Computed values

Cu3FeSi4 (R3) / GGA-PBE / computed E_g: 0.00 eV
CoPtCu (P3m1) / LAK / computed E_g: 0.00 eV